First-principles data

orthorhombic TaScMg₂O₆ (Pmm2) by PBE (remark: doubtful) -> orientationally averaged effective hole mass (harmonic average) 2.590 m_0
trigonal CuNa₂ClBr₂ (P3m1) by r2SCAN+D3(BJ) (remark: doubtful) -> orientationally averaged effective hole mass (harmonic average) 2.657 m_0
tetragonal ordered Ba₀.₅Sr₀.₅ZrO₃ (P4/mmm), (001) in-plane biaxial strain of +3.6%, no out-of-plane cell relaxation by r2SCAN (remark: doubtful) -> orientationally averaged effective hole mass (harmonic average) 1.366 m_0
monoclinic Ga₂ScPO₇ (Cm), +0.75% [010] uniaxial strain by LDA (remark: doubtful) -> orientationally averaged effective hole mass (harmonic average) 4.375 m_0
orthorhombic magnesium tantalate (MgTa₂O₆) (Cmmm) by RPBE (remark: doubtful) -> orientationally averaged effective hole mass (harmonic average) 0.923 m_0
tetragonal ordered Sr₀.₅Ca₀.₅TiO₃ (P4/mmm) by optB86b-vdW (remark: doubtful) -> orientationally averaged effective hole mass (harmonic average) 1.164 m_0
rhombohedral BiLi₆RbO₆ (R3̄m), at the lattice parameters of KLi₆BiO₆ by revPBE+D3(BJ) -> orientationally averaged effective hole mass (harmonic average) 1.730 m_0
21R-silicon carbide, (0001)-plane biaxial strain: +2.4% by PBE -> orientationally averaged effective hole mass (harmonic average) 0.504 m_0, strain energy 20.51 meV atom⁻¹, mean in-plane stress (negative in compression) 12.51 GPa; vs experiment: SiC (6H, P63mc): hole mass = 1 m_e (p-type, Hall measurements)
rhombohedral Zr₃Si₃N₈ (R3) by TPSS -> orientationally averaged effective hole mass (harmonic average) 1.971 m_0
defect chalcopyrite cadmium gallium selenide (I4̄), (110)-plane biaxial strain: -1% by r2SCAN -> orientationally averaged effective hole mass (harmonic average) 0.368 m_0, strain energy 1.418 meV atom⁻¹, mean in-plane stress (negative in compression) -0.769 GPa
orthorhombic tantalum(V) oxide (Ta₂O₅) (Pmmn), (001)-plane biaxial strain: +2.25% by PBEsol -> orientationally averaged effective hole mass (harmonic average) 2.249 m_0, strain energy 23.12 meV atom⁻¹, mean in-plane stress (negative in compression) 11.69 GPa
ScLuO3 (P-3m1) by PBEsol -> orientationally averaged effective hole mass (harmonic average) 0.833 m_0, GH 43.39 GPa, Young's modulus (Voigt–Reuss–Hill average) 120.3 GPa, elastic modulus C11 288.8 GPa, elastic modulus C12 173.8 GPa
Ta3NbO10 (Cm), -1.5% biaxial strain in the (100) plane by RPBE -> orientationally averaged effective hole mass (harmonic average) 1.870 m_0
monoclinic ordered In₀.₅Al₀.₅BN₂ (Pm) by r2SCAN -> orientationally averaged effective hole mass (harmonic average) 0.636 m_0
tetragonal Ca₂SrF₆ (I4/mmm), (001)-plane biaxial strain: -1% by PBE -> orientationally averaged effective hole mass (harmonic average) 2.180 m_0, strain energy 1.468 meV atom⁻¹, mean in-plane stress (negative in compression) -1.584 GPa
InGaO3 (Cm), -1% uniaxial strain along [010] by PBE -> orientationally averaged effective hole mass (harmonic average) 4.088 m_0, strain energy 0.776 meV atom⁻¹, uniaxial stress σ (positive in tension) -1.813 GPa
BiSbSe₃, isolated sheet by PBEsol (remark: doubtful) -> orientationally averaged effective hole mass (harmonic average) 0.575 m_0
Ag2CrO4 (Cmcm) by r2SCAN -> orientationally averaged effective hole mass (harmonic average) 1.176 m_0
tetragonal HfHgCu₂S₄ (I4̄2m) by LDA (remark: doubtful) -> orientationally averaged effective hole mass (harmonic average) 1.037 m_0
tetragonal yttrium tantalate (YTaO₄) (P4̄m2) by PBEsol -> orientationally averaged effective hole mass (harmonic average) 1.331 m_0
monoclinic ordered MoS₀.₅SeTe₀.₅ (Cm), +2.4% strain along [001], no Poisson relaxation by r2SCAN+D3(BJ) -> orientationally averaged effective hole mass (harmonic average) 0.968 m_0, strain energy 6.189 meV atom⁻¹, uniaxial stress σ (positive in tension) 4.028 GPa
monoclinic CDA (CsH₂AsO₄) (P2₁) by PBE+D3(BJ) -> orientationally averaged effective hole mass (harmonic average) 5.873 m_0
CdZnGe4O10 (Amm2), -2.4% biaxial strain in the (001) plane, other dimensions held by LDA (remark: doubtful) -> orientationally averaged effective hole mass (harmonic average) 1.260 m_0
orthorhombic ordered GaP₀.₅As₀.₅ (Pmn2₁) by PBEsol -> orientationally averaged effective hole mass (harmonic average) 0.151 m_0
Sn3SiS8 (R-3m) by LDA -> orientationally averaged effective hole mass (harmonic average) 0.676 m_0
cubic barium titanium oxide, -1% [001] uniaxial strain by PBEsol -> orientationally averaged effective hole mass (harmonic average) 1.087 m_0, strain energy 1.102 meV atom⁻¹, uniaxial stress σ (positive in tension) -2.868 GPa
tetragonal potassium hexachlorostannate(IV), -3% [001] uniaxial strain by rSCAN (remark: doubtful) -> orientationally averaged effective hole mass (harmonic average) 1.463 m_0
trigonal Ga₃P₂As (P3m1) by PBEsol -> orientationally averaged effective hole mass (harmonic average) 0.162 m_0
Ruddlesden-Popper strontium orthostannate (I4/mmm), (110)-plane biaxial strain: +0.8% by r2SCAN (remark: doubtful) -> orientationally averaged effective hole mass (harmonic average) 1.412 m_0
rhombohedral ordered Al₁.₅Ga₀.₅O₃ (R3) by MS2 -> orientationally averaged effective hole mass (harmonic average) 1.805 m_0
tetragonal scandium niobate (ScNbO₄) (P4̄m2) by PBEsol (remark: doubtful) -> orientationally averaged effective hole mass (harmonic average) 1.246 m_0
tetragonal ordered Hf₀.₅Ti₀.₅O₂ (P4̄2₁m), -0.5% [100] uniaxial strain by rev-vdW-DF2 -> orientationally averaged effective hole mass (harmonic average) 2.187 m_0, strain energy 0.111 meV atom⁻¹, uniaxial stress σ (positive in tension) -0.688 GPa